Relaxed structures from a DFT study of an ordered monolayer of the carboxylic acid C19H38O2 (R-COOH → RCOO* + ½ H2, R = octadecyl) on bare TiN(100)

They can include metastable forms, forms that only their symmetry keeps from distorting, and reference structures, such as a clean host or a free molecule. Many lattices were held, and may come from another functional. Learned potentials proposed many of the starting structures, and made any amorphous part.

A slab (38 C, 74 H, 20 N, 4 O and 20 Ti atoms), relaxed in rev-vdW-DF2 with the first 20 atoms held:
156
Lattice="0 10.77 0 -4.1423 -0.8285 0 0 0 54" pbc="T T F"
Ti -2.071 -0.414 1
N 0 0 1
N -2.485 1.657 1
Ti -0.414 2.071 1
Ti -2.9 3.728 1
N -0.828 4.142 1
N -3.314 5.799 1
Ti -1.243 6.213 1
Ti -3.728 7.87 1
N -1.657 8.285 1
N -2.071 -0.414 3.112
Ti 0 0 3.112
Ti -2.485 1.657 3.112
N -0.414 2.071 3.112
N -2.9 3.728 3.112
Ti -0.828 4.142 3.112
Ti -3.314 5.799 3.112
N -1.243 6.214 3.112
N -3.728 7.87 3.112
Ti -1.657 8.285 3.112
Ti -2.08 -0.398 5.224
Ti -0.406 2.075 5.235
Ti -2.89 3.726 5.234
Ti -1.244 6.194 5.223
Ti -3.734 7.87 5.236
N -1.662 8.283 5.239
N -0.004 0.001 5.258
N -2.479 1.662 5.261
N -0.822 4.139 5.26
N -3.316 5.796 5.256
Ti -1.67 8.281 7.231
N -0.386 2.087 7.316
N -2.868 3.723 7.314
N -1.27 6.227 7.304
N -2.089 10.331 7.306
Ti -2.463 1.655 7.374
Ti -0.809 4.151 7.374
Ti -3.323 5.798 7.369
N -3.741 7.867 7.367
Ti -0.009 10.766 7.375
O -0.328 0.124 9.427
O -2.173 1.443 9.406
O -0.632 4.459 9.411
O -3.573 5.558 9.414
C -1.29 0.743 10.003
C -0.085 5.452 9.997
H -2.012 6.834 11.304
C -1.418 0.586 11.504
C -0.258 5.566 11.491
H -0.51 7.719 11.635
H -3.183 1.807 11.685
H -1.929 10.383 11.661
H -0.757 4.652 11.849
H -0.406 0.472 11.931
C -1.076 6.805 11.894
H -1.681 2.667 11.997
H -3.4 4.785 11.958
C -2.201 1.708 12.18
H -3.092 8.126 13.3
C -1.397 6.773 13.388
H -1.978 5.854 13.609
C -2.391 1.495 13.682
H -4.11 2.795 13.814
H -1.57 8.899 13.772
H -2.942 0.549 13.852
C -2.176 7.982 13.907
H -0.456 6.674 13.964
H -1.405 1.368 14.174
H -2.577 3.589 14.189
C -3.146 2.65 14.34
C -2.556 7.829 15.382
H -0.025 10.107 15.364
H -3.195 6.93 15.498
C -3.425 2.464 15.83
H -0.948 4.673 15.86
H -2.616 9.924 15.919
H -4.025 1.545 15.978
H -1.641 7.623 15.972
C -3.276 9.037 15.978
H -3.545 4.569 16.321
H -2.473 2.3 16.373
C -0.022 4.486 16.439
H -1.107 0.396 17.438
C -3.705 8.819 17.43
H -0.249 8.779 17.482
C -0.383 4.307 17.913
H -2.02 5.723 17.903
H -3.682 0.125 18.038
H -1.016 3.405 18.027
H -2.819 8.54 18.034
C -0.239 0.095 18.059
H -0.471 6.413 18.408
H -3.606 3.28 18.499
C -1.112 5.514 18.504
C -0.705 -0.141 19.496
H -2.211 1.416 19.502
H -1.42 9.782 19.516
C -1.51 5.328 19.968
H -3.138 6.755 19.957
C -1.358 1.088 20.13
H -0.637 1.928 20.125
H -2.156 4.433 20.061
H -3.984 9.484 20.113
H -1.587 7.432 20.476
H -0.605 5.112 20.571
C -2.235 6.536 20.562
H -2.576 0.015 21.564
C -1.848 0.851 21.559
H -3.335 2.425 21.561
C -2.641 6.342 22.023
H -0.13 8.594 22.021
H -3.289 5.447 22.106
H -0.998 0.516 22.186
C -2.49 2.085 22.193
H -1.759 2.918 22.194
H -2.722 8.444 22.536
H -1.739 6.121 22.627
C -3.367 7.547 22.622
H -3.722 1.018 23.618
C -2.988 1.849 23.619
H -0.327 4.257 23.627
C -3.768 7.347 24.083
H -1.271 9.582 24.098
H -2.143 1.506 24.248
H -0.266 7.276 24.167
C -3.624 3.085 24.256
H -2.89 3.915 24.256
H -3.864 9.449 24.595
H -2.861 7.13 24.684
C -0.357 9.374 24.689
C -4.118 2.845 25.682
H -0.709 2.843 25.681
H -1.461 5.249 25.702
H -2.398 -0.211 26.19
H -1.366 8.263 26.247
C -0.738 9.17 26.156
H -3.271 2.501 26.308
H -4.022 4.911 26.323
C -0.61 4.907 26.326
H -0.852 0.501 26.666
H -3.964 8.136 26.744
C -1.475 10.36 26.769
H -1.825 3.831 27.752
C -1.099 4.666 27.755
H -2.601 6.248 27.791
C -1.838 10.16 28.242
H -3.509 0.791 28.293
H -2.46 9.25 28.341
H -0.249 4.328 28.377
C -1.739 5.902 28.386
H -1.021 6.736 28.444
C -2.575 0.586 28.843
H -1.956 1.498 28.794
H -0.915 9.962 28.82
H -2.1 5.697 29.407
H -2.838 0.416 29.898

A slab (38 C, 74 H, 20 N, 4 O and 20 Ti atoms), relaxed in rev-vdW-DF2 with the first 20 atoms held:
156
Lattice="5.7992 3.3138 0 -3.3138 5.7992 0 0 0 54" pbc="T T F"
N 0 0 1
Ti -0.414 2.071 1
N 1.657 2.485 1
Ti 3.728 2.9 1
N -0.828 4.142 1
Ti 1.243 4.556 1
N 3.314 4.971 1
Ti -1.243 6.213 1
N 0.828 6.628 1
Ti 2.9 7.042 1
Ti 0 0 3.112
N -0.414 2.071 3.112
Ti 1.657 2.485 3.112
N 3.728 2.9 3.112
Ti -0.828 4.142 3.112
N 1.243 4.557 3.112
Ti 3.314 4.971 3.112
N -1.243 6.213 3.112
Ti 0.828 6.628 3.112
N 2.9 7.042 3.112
Ti -0.387 2.065 5.227
Ti 3.722 2.873 5.228
Ti 1.218 4.565 5.229
N 3.315 4.971 5.239
Ti -1.244 6.214 5.245
Ti 2.908 7.069 5.228
N 1.659 2.489 5.263
N 5.796 3.316 5.263
N -0.829 4.14 5.261
N 0.832 6.626 5.263
Ti 3.317 4.97 7.214
N -0.429 2.049 7.313
N 3.706 2.914 7.309
N 1.259 4.582 7.313
N 2.927 7.026 7.316
Ti 1.636 2.486 7.385
Ti -0.819 4.139 7.38
N -1.244 6.215 7.38
Ti 0.838 6.64 7.386
Ti 2.491 9.098 7.384
O 1.397 2.777 9.427
O -0.542 3.956 9.429
O 1.048 6.923 9.423
O 2.198 8.88 9.429
C 0.495 3.486 10.001
C 1.485 7.985 9.994
H 3.283 2.839 11.199
C 0.755 3.84 11.447
H 1.694 4.428 11.417
C 0.982 8.234 11.395
H -0.649 5.472 11.514
H -0.128 0.771 11.673
H 0.808 7.262 11.878
H 1.009 2.912 11.992
C -0.309 4.654 12.174
C 5.08 3.392 12.296
H -1.2 4.03 12.375
H 3.589 4.921 12.604
H 2.492 8.617 12.9
C 4.138 4.177 13.217
H 1.2 5.761 13.249
C 0.26 5.221 13.478
H -1.062 6.931 13.53
H 3.364 3.496 13.622
H -0.148 2.2 14.011
H 0.564 4.392 14.148
C -0.676 6.164 14.23
C 4.816 4.891 14.383
H 3.422 6.539 14.517
H -1.563 5.607 14.584
H 0.878 7.429 15.047
H 5.277 4.139 15.053
C 3.846 5.762 15.184
C 0.003 6.856 15.413
H 1.979 2.755 15.501
H 2.985 5.146 15.51
H -0.448 3.718 16.084
H 0.415 6.091 16.101
C 2.388 1.989 16.19
C -1.323 3.12 16.403
H -2.705 4.784 16.489
H 1.512 1.416 16.551
H 3.929 3.268 17.015
H -0.921 2.343 17.084
C -2.29 4.018 17.175
C 3.06 2.684 17.374
H 1.707 4.37 17.465
H 2.642 6.734 17.515
H -0.774 5.303 18.033
H 0.161 7.718 18.061
C 2.113 3.6 18.151
C -1.646 4.712 18.375
H 0.301 0.59 18.454
H 1.238 3.014 18.495
H 3.639 4.875 19.011
H -1.235 3.947 19.064
C -2.602 5.624 19.144
C 2.765 4.287 19.351
H 1.401 5.966 19.432
H 2.326 8.35 19.491
H 3.171 3.517 20.038
H -1.077 6.907 19.989
C 1.808 5.198 20.121
C -1.949 6.321 20.338
H 0.007 2.205 20.418
H 0.934 4.608 20.461
H -1.539 5.556 21.028
H 3.328 6.476 20.982
C 0.413 1.437 21.107
C 2.454 5.888 21.322
H 1.094 7.571 21.4
H -0.461 0.852 21.452
H 1.943 2.712 21.96
H 2.858 5.12 22.012
C 1.497 6.801 22.088
C 1.067 2.129 22.304
H -0.288 3.815 22.381
H 0.621 6.214 22.428
H 1.471 1.361 22.994
H 3.025 8.066 22.952
C 0.115 3.047 23.071
C 2.144 7.487 23.291
H -0.762 2.463 23.413
H 4.12 3.389 23.369
H 1.641 4.317 23.935
H 2.54 6.716 23.982
C 4.509 2.611 24.056
C 0.762 3.736 24.273
H -0.569 5.439 24.341
H 0.311 7.835 24.391
H 0.253 0.54 24.924
H 1.158 2.966 24.965
C -0.195 4.656 25.03
C 5.166 3.283 25.262
H -1.088 4.08 25.34
H 3.842 4.993 25.361
H 2.242 8.301 25.944
C 4.235 4.211 26.042
H 1.335 5.88 25.954
C 0.428 5.322 26.258
H -0.871 7.047 26.272
H 3.35 3.643 26.389
H -0.008 2.135 26.89
H 0.775 4.541 26.963
C -0.532 6.267 26.981
C -0.889 1.567 27.241
H -1.441 5.709 27.27
H 3.577 6.605 27.362
H 5.303 4.1 27.919
C 3.973 5.808 28.015
H 0.982 7.502 27.958
C 0.077 6.927 28.217
H 3.108 5.254 28.417
H 2.68 1.819 28.698
H -1.313 2.979 28.861
H 0.369 6.171 28.966

A slab (38 C, 74 H, 20 N, 4 O and 20 Ti atoms), relaxed in rev-vdW-DF2 with the first 20 atoms held:
156
Lattice="0 10.77 0 -4.1423 -0.8285 0 0 0 54" pbc="T T F"
Ti -2.071 -0.414 1
N 0 0 1
N -2.485 1.657 1
Ti -0.414 2.071 1
Ti -2.9 3.728 1
N -0.828 4.142 1
N -3.314 5.799 1
Ti -1.243 6.213 1
Ti -3.728 7.87 1
N -1.657 8.285 1
N -2.071 -0.414 3.112
Ti 0 0 3.112
Ti -2.485 1.657 3.112
N -0.414 2.071 3.112
N -2.9 3.728 3.112
Ti -0.828 4.142 3.112
Ti -3.314 5.799 3.112
N -1.243 6.214 3.112
N -3.728 7.87 3.112
Ti -1.657 8.285 3.112
N -2.485 1.657 5.238
Ti -0.414 2.072 5.235
Ti -2.909 3.744 5.224
Ti -1.241 6.217 5.238
Ti -3.727 7.865 5.236
Ti -2.06 10.338 5.221
N -0.834 4.144 5.259
N -3.313 5.803 5.263
N -1.656 8.279 5.264
N -4.136 9.94 5.254
Ti -2.485 1.656 7.228
N -2.048 -0.39 7.298
N -2.92 3.701 7.302
N -1.23 6.227 7.32
N -3.736 7.855 7.319
Ti -4.13 -0.826 7.362
N -0.414 2.071 7.364
Ti -0.84 4.136 7.373
Ti -3.308 5.794 7.378
Ti -1.659 8.289 7.381
O -1.184 4.236 9.432
O -3.031 5.55 9.402
O -1.927 8.539 9.423
O -3.79 9.835 9.397
C -2.172 4.82 9.999
C -2.816 9.257 9.992
H -3.071 3.715 11.543
C -2.382 4.582 11.482
C -2.725 9.435 11.491
H -2.604 0.829 11.615
H -0.108 1.016 11.591
H -3.864 6.134 11.624
H -1.682 9.252 11.799
H -1.428 4.264 11.933
H -3.331 8.622 11.935
C -3.241 0.011 12.002
C -2.989 5.786 12.203
H -2.256 6.614 12.18
C -3.288 0.048 13.528
H -0.775 2.292 13.626
C -3.403 5.511 13.648
H -0.006 5.52 13.671
H -0.693 7.956 13.704
H -3.318 2.199 13.828
H -2.267 -0.071 13.942
H -3.864 9.941 13.887
C -3.926 1.313 14.099
H -2.533 5.151 14.233
C -3.991 6.754 14.318
H -3.232 7.561 14.313
C -4.099 1.246 15.616
H -1.649 3.416 15.692
H -1.093 6.557 15.764
C -0.335 7.365 15.75
H -1.779 8.978 15.753
H -0.524 1.157 15.87
H -0.094 4.202 16.004
H -3.107 1.133 16.098
C -0.677 3.283 16.208
H -0.177 9.44 16.345
H -3.636 6.178 16.376
C -0.93 8.628 16.375
C -0.923 3.156 17.711
H -2.63 4.48 17.758
H -2.145 7.61 17.85
C -1.407 8.436 17.815
H -2.901 10.002 17.813
H -1.495 2.226 17.907
H -1.092 5.27 18.135
H -4.096 2.204 18.234
C -1.675 4.344 18.304
H -1.305 -0.242 18.364
H -0.554 8.109 18.442
C -2.031 9.693 18.424
C -1.967 4.194 19.796
H -3.652 5.551 19.819
H -4.029 0.24 19.885
H -3.173 8.652 19.939
C -2.471 9.507 19.876
H -2.562 3.273 19.962
H -2.108 6.306 20.238
H -1.016 4.046 20.344
H -2.444 0.84 20.392
C -2.712 5.39 20.385
C -3.133 -0.024 20.48
H -1.592 9.225 20.489
C -3.533 -0.207 21.944
C -3.039 5.232 21.869
H -0.548 7.46 21.88
H -0.995 2.075 21.967
H -3.659 4.325 22.013
H -0.061 10.514 22.033
H -3.135 7.342 22.336
H -3.563 1.899 22.443
H -2.103 5.055 22.434
H -2.631 -0.451 22.541
C -0.081 1.844 22.549
C -3.765 6.44 22.46
C -4.12 6.268 23.935
C -0.452 1.662 24.021
H -1.591 8.541 23.951
H -1.105 0.774 24.126
H -2.076 3.094 24.058
H -0.624 6.204 24.055
H -0.024 9.199 24.443
H -0.505 3.769 24.515
H -3.198 6.055 24.511
C -0.68 8.312 24.54
H -3.678 0.609 24.603
C -1.153 2.877 24.631
C -1.061 8.119 26.007
H -2.639 9.601 26.035
C -1.504 2.694 26.107
H -1.731 7.242 26.098
H -2.149 1.8 26.221
H -3.134 4.118 26.163
H -1.562 4.799 26.605
H -0.152 7.87 26.589
C -1.739 9.34 26.627
H -1.063 10.214 26.551
H -0.578 2.476 26.677
C -2.204 3.904 26.726
H -3.716 -0.124 28.132
C -2.142 9.136 28.088
C -2.542 3.72 28.207
H -2.825 8.269 28.156
H -3.186 2.828 28.322
H -0.038 5.987 28.291
C -2.812 -0.404 28.7
H -2.132 0.464 28.69
H -2.599 5.833 28.747
H -1.246 8.866 28.679
H -1.613 3.5 28.767
C -3.237 4.936 28.818
H -3.116 -0.581 29.744
H -3.476 4.779 29.881

A slab (19 C, 37 H, 12 N, 2 O and 12 Ti atoms), relaxed in rev-vdW-DF2 with the first 12 atoms held:
82
Lattice="-3.3138 5.7992 0 -4.1423 -0.8285 0 0 0 54" pbc="T T F"
Ti -2.071 -0.414 1
N 0 0 1
Ti -4.557 1.243 1
N -2.485 1.657 1
N -4.971 3.314 1
Ti -2.9 3.728 1
N -2.071 -0.414 3.112
Ti 0 0 3.112
N -4.557 1.243 3.112
Ti -2.485 1.657 3.112
Ti -4.971 3.314 3.112
N -2.9 3.728 3.112
Ti -2.079 -0.395 5.231
Ti -4.548 1.223 5.23
N -4.971 3.314 5.248
Ti -2.9 3.731 5.247
N -2.484 1.664 5.258
N -3.316 5.794 5.262
Ti -4.971 3.316 7.244
N -4.538 1.264 7.315
N -5.402 5.365 7.321
Ti -0.011 -0.001 7.384
Ti -2.478 1.655 7.374
N -2.901 3.73 7.384
O -0.292 0.222 9.439
O -2.143 1.536 9.413
C -1.154 0.978 10.004
H -3.956 2.262 11.04
H -5.692 2.559 11.244
C -0.974 1.308 11.466
C -4.838 1.983 11.646
H -4.287 -0.122 11.869
H -1.896 1.034 12.009
H -3.457 4.14 12.699
H -5.18 4.426 12.965
C -4.599 2.348 13.11
C -4.316 3.834 13.327
H -3.749 1.755 13.504
H -5.478 2.05 13.715
H -3.771 -0.618 14.4
H -1.356 0.45 14.695
C -4.035 4.182 14.789
C -3.786 5.669 15.032
H -3.157 3.603 15.139
H -4.885 3.846 15.416
H -3.267 1.227 16.1
H -4.993 1.431 16.422
C -0.175 0.204 16.493
C -4.094 0.866 16.743
H -6.736 4.61 16.823
H -1.008 -0.154 17.129
H -2.753 3.062 17.805
H -4.479 3.246 18.14
C -3.781 1.199 18.201
H -2.875 0.643 18.518
C -3.572 2.691 18.453
H -4.602 0.829 18.847
H -6.376 4.063 19.515
C -3.254 3.023 19.91
H -3.959 5.069 19.857
H -2.344 2.471 20.222
C -3.048 4.516 20.165
H -4.07 2.649 20.559
H -2.548 0.092 21.234
H -4.272 0.256 21.586
C -6.868 4.014 21.622
C -3.357 -0.293 21.886
H -5.954 3.465 21.926
H -3.536 4.459 22.272
H -2.035 1.912 22.971
C -3.029 0.026 23.344
H -3.76 2.063 23.321
C -2.842 1.517 23.619
H -5.423 5.282 23.638
H -3.833 -0.369 23.995
H -5.665 2.909 24.711
C -2.517 1.831 25.079
H -3.249 3.886 25.1
C -2.33 3.325 25.339
H -1.6 1.284 25.37
H -3.324 1.437 25.725
H -2.076 3.531 26.391

A slab (19 C, 37 H, 12 N, 2 O and 12 Ti atoms), relaxed in rev-vdW-DF2 with the first 12 atoms held:
82
Lattice="-3.3138 5.7992 0 -4.1423 -0.8285 0 0 0 54" pbc="T T F"
Ti -2.071 -0.414 1
N 0 0 1
Ti -4.557 1.243 1
N -2.485 1.657 1
N -4.971 3.314 1
Ti -2.9 3.728 1
N -2.071 -0.414 3.112
Ti 0 0 3.112
N -4.557 1.243 3.112
Ti -2.485 1.657 3.112
Ti -4.971 3.314 3.112
N -2.9 3.728 3.112
N 0 0.001 5.248
Ti -4.565 1.262 5.23
Ti -2.892 3.71 5.231
Ti -5.385 5.384 5.247
N -2.488 1.651 5.259
N -4.969 3.32 5.262
Ti -3.313 5.799 7.243
N -4.575 1.223 7.316
N -2.883 3.75 7.32
Ti -2.494 1.661 7.375
Ti -4.96 3.317 7.384
N -5.384 5.384 7.384
O -2.83 1.784 9.417
O -4.678 3.102 9.436
C -3.816 2.35 10.005
H -0.97 1.05 11.07
H -3.368 -0.032 11.276
C -3.993 2.034 11.471
C -4.236 0.528 11.672
H -4.837 2.624 11.863
H -3.078 2.338 12.012
H -4.748 4.986 12.76
H -3.013 4.734 12.988
C -4.463 0.173 13.14
C -3.88 5.31 13.368
H -1.183 1.576 13.532
H -3.588 0.497 13.739
H -5.254 3.152 14.482
H -3.521 2.887 14.71
C -4.123 4.962 14.836
C -4.382 3.478 15.082
H -1.67 -0.249 15.213
H -3.252 5.287 15.439
H -1.62 2.163 16.195
H -4.032 1.065 16.432
C -4.628 3.141 16.552
C -4.893 1.658 16.801
H -5.487 3.735 16.925
H -3.756 3.465 17.154
H -2.134 0.342 17.906
H -0.404 0.077 18.153
C -5.148 1.323 18.269
C -1.268 0.668 18.517
H -1.868 2.743 18.636
H -4.28 1.649 18.876
H -5.961 4.315 19.622
H -4.231 4.06 19.876
C -1.529 0.333 19.984
C -5.099 4.647 20.235
H -2.396 0.921 20.346
H -0.666 0.664 20.595
H -2.322 3.316 21.346
H -4.734 2.249 21.612
C -5.364 4.317 21.703
C -5.609 2.832 21.961
H -6.237 4.9 22.057
H -4.506 4.659 22.315
H -2.811 1.492 23.086
H -1.08 1.278 23.364
C -5.879 2.511 23.431
C -1.965 1.854 23.702
H -2.619 3.913 23.774
H -5.029 2.869 24.045
H -3.299 -0.337 24.841
C -2.24 1.541 25.173
H -4.876 5.267 25.16
C -2.456 0.052 25.436
H -3.129 2.111 25.503
H -1.398 1.911 25.787
H -2.673 -0.15 26.497

A slab (19 C, 37 H, 12 N, 2 O and 12 Ti atoms), relaxed in rev-vdW-DF2 with the first 12 atoms held:
82
Lattice="-3.3138 5.7992 0 -4.1423 -0.8285 0 0 0 54" pbc="T T F"
Ti -2.071 -0.414 1
N 0 0 1
Ti -4.557 1.243 1
N -2.485 1.657 1
N -4.971 3.314 1
Ti -2.9 3.728 1
N -2.071 -0.414 3.112
Ti 0 0 3.112
N -4.557 1.243 3.112
Ti -2.485 1.657 3.112
Ti -4.971 3.314 3.112
N -2.9 3.728 3.112
Ti -4.555 1.241 5.248
N -2.485 1.658 5.247
Ti -2.908 3.748 5.23
Ti -5.378 5.367 5.231
N -4.141 -0.822 5.264
N -4.973 3.308 5.258
Ti -2.485 1.654 7.243
N -2.056 -0.392 7.321
N -2.919 3.708 7.312
Ti -4.132 -0.824 7.389
N -4.555 1.241 7.386
Ti -4.979 3.32 7.372
O -5.332 3.421 9.411
O -7.186 4.724 9.443
C -6.356 3.92 9.991
H -2.434 2.192 11.002
C -2.474 4.314 11.42
H -5.015 2.036 11.466
H -3.558 4.395 11.603
C -1.951 2.904 11.701
H -6.129 4.216 12.096
H -1.956 0.345 12.659
C -2.183 2.437 13.136
H -4.608 0.3 13.188
C -1.553 1.069 13.395
H -3.269 2.397 13.354
H -5.902 2.348 13.846
H -4.809 4.25 14.307
C -1.771 0.536 14.81
H -3.335 5.06 14.843
H -2.857 0.458 15.015
C -4.422 4.979 15.046
H -1.381 1.268 15.545
H -4.364 2.347 15.943
H -2.888 3.152 16.479
C -4.635 4.43 16.456
C -3.974 3.072 16.684
H -5.721 4.35 16.66
H -4.246 5.157 17.197
H -3.916 0.438 17.582
H -2.439 1.245 18.114
C -4.186 2.522 18.094
C -3.524 1.165 18.321
H -5.272 2.442 18.299
H -3.795 3.248 18.834
H -6.781 4.329 19.23
C -3.734 0.618 19.732
H -5.301 5.138 19.75
H -4.819 0.538 19.939
C -6.386 5.06 19.963
H -3.342 1.345 20.47
H -2.19 3.257 20.901
H -4.846 3.239 21.4
C -6.589 4.524 21.379
C -5.929 3.168 21.621
H -3.531 5.278 21.593
H -2.877 -0.542 22.107
H -1.744 1.373 22.605
C -6.124 2.65 23.046
H -4.389 1.355 23.07
C -1.327 2.124 23.305
H -3.065 3.41 23.267
H -5.721 3.392 23.763
H -4.583 5.309 24.31
C -1.509 1.634 24.742
H -3.917 -0.517 24.828
C -0.863 0.273 24.995
H -2.59 1.585 24.973
H -5.228 1.556 25.436
H -1.033 -0.077 26.025

A slab (38 C, 74 H, 28 N, 4 O and 28 Ti atoms), relaxed in rev-vdW-DF2 with the first 28 atoms held:
172
Lattice="-5.7992 7.4561 0 -5.7992 -3.3138 0 0 0 54" pbc="T T F"
Ti -6.214 -1.243 1
N -4.142 -0.829 1
Ti -2.071 -0.414 1
N 0 0 1
N -6.628 0.828 1
Ti -4.557 1.243 1
N -2.485 1.657 1
N -9.113 2.485 1
Ti -7.042 2.9 1
N -4.971 3.314 1
Ti -2.9 3.728 1
Ti -9.527 4.556 1
N -7.456 4.971 1
Ti -5.385 5.385 1
N -6.214 -1.243 3.112
Ti -4.142 -0.829 3.112
N -2.071 -0.414 3.112
Ti 0 0 3.112
Ti -6.628 0.828 3.112
N -4.557 1.243 3.112
Ti -2.485 1.657 3.112
Ti -9.113 2.485 3.112
N -7.042 2.9 3.112
Ti -4.971 3.314 3.112
N -2.9 3.728 3.112
N -9.527 4.557 3.112
Ti -7.456 4.971 3.112
N -5.385 5.385 3.112
N -5.8 -3.311 5.245
Ti -6.194 -1.225 5.24
Ti -2.091 -0.432 5.212
Ti -8.679 0.432 5.214
Ti -4.579 1.225 5.234
N -2.486 1.657 5.241
Ti -7.063 2.899 5.233
N -4.971 3.311 5.246
Ti -9.508 4.559 5.231
Ti -5.384 5.385 5.229
N -4.142 -0.832 5.266
N -6.629 0.832 5.266
N -9.119 2.486 5.257
N -7.45 4.97 5.259
Ti -2.486 1.657 7.222
Ti -4.978 3.316 7.232
Ti -11.59 4.141 7.233
N -2.051 -0.385 7.289
N -7.032 2.919 7.333
N -2.919 3.699 7.302
N -9.538 4.539 7.332
N -6.219 -1.253 7.397
Ti -4.142 -0.831 7.388
Ti -6.636 0.825 7.394
N -4.554 1.254 7.379
Ti -9.111 2.476 7.374
Ti -7.462 4.978 7.375
N -5.384 5.385 7.363
O -3.718 -0.886 9.429
O -6.984 0.992 9.446
O -8.884 2.239 9.414
O -7.618 5.327 9.43
C -2.641 -1.312 9.974
C -7.924 1.646 10.018
H -1.247 0.958 10.38
H -6.771 3.652 11.046
H -5.956 7.166 11.017
C -1.094 0.259 11.227
C -2.276 -0.731 11.318
C -7.84 1.825 11.512
H -5.556 -0.647 11.723
H -3.158 -0.207 11.706
H -5.74 2.345 11.654
C -6.717 2.841 11.796
H -8.806 2.207 11.877
H -7.624 0.86 12
H -7.815 5.911 12.017
C -0.981 1.066 12.525
H -4.645 -1.912 12.56
C -5.574 -1.312 12.609
H -1.907 1.659 12.648
H -5.608 5.15 12.565
H -4.308 1.121 13.186
C -6.805 3.465 13.185
H -7.778 3.984 13.289
H -0.959 0.368 13.385
H -4.704 3.909 13.434
C -5.667 4.455 13.426
C -5.581 -0.478 13.897
H -6.507 0.129 13.93
H -3.445 -0.16 14.046
H -6.798 2.68 13.966
H -10.338 3.567 14.037
C -4.372 0.444 14.061
H -3.066 2.825 14.594
C -5.806 5.266 14.711
H -6.755 5.838 14.685
H -5.641 -1.156 14.77
C -10.436 2.909 14.924
H -9.493 2.329 14.974
C -4.395 1.286 15.338
H -5.308 1.91 15.354
H -2.253 1.559 15.516
C -3.167 2.185 15.493
H -9.254 5.347 15.479
H -5.892 4.584 15.58
H -7.647 1.269 15.996
H -5.696 -3.086 16.12
H -4.474 0.619 16.219
C -10.563 3.774 16.175
H -8.442 4.101 16.434
C -9.37 4.704 16.375
C -3.21 3.072 16.736
H -4.113 3.711 16.698
H -2.334 -0.335 16.915
C -7.775 0.644 16.902
H -6.868 0.01 16.959
H -10.677 3.123 17.065
H -6.468 3.054 17.418
C -3.683 -1.872 17.616
H -4.604 -1.259 17.553
H -3.33 2.439 17.637
C -2.474 -0.963 17.817
H -7.359 5.874 17.897
C -7.846 1.547 18.133
H -8.747 2.187 18.064
C -6.615 2.431 18.322
H -1.223 1.466 18.36
H -5.71 1.795 18.398
H -9.613 4.944 18.511
H -5.326 4.847 18.851
C -2.587 -0.066 19.046
H -3.498 0.56 18.965
H -7.992 0.924 19.037
H -0.46 0.203 19.328
C -1.369 0.831 19.254
H -7.612 3.969 19.469
C -6.708 3.335 19.55
H -5.903 -0.065 19.835
H -4.578 3.595 19.846
C -5.485 4.226 19.755
H -2.738 -0.694 19.947
H -10.019 3.349 20.32
H -2.384 2.347 20.417
C -1.478 1.714 20.494
H -6.861 2.711 20.452
C -6.056 -0.711 20.72
H -5.151 -1.344 20.789
H -6.503 5.766 20.882
C -5.601 5.131 20.98
C -10.18 2.707 21.209
H -4.776 1.676 21.311
H -9.272 2.077 21.289
H -1.635 1.075 21.385
H -8.914 5.145 21.813
H -7.077 0.786 21.897
H -5.769 4.508 21.879
C -6.168 0.157 21.97
C -4.953 1.051 22.207
H -4.05 0.42 22.319
H -11.206 4.208 22.376
C -10.297 3.584 22.455
C -9.076 4.475 22.673
H -3.683 3.484 22.786
H -8.162 3.87 22.791
H -6.321 -0.492 22.854
H -6.001 2.579 23.316
H -10.448 2.936 23.338
C -5.096 1.953 23.433
H -9.181 5.102 23.572
C -3.875 2.842 23.661
H -2.97 2.235 23.825
H -5.276 1.328 24.326
H -4.001 3.498 24.536
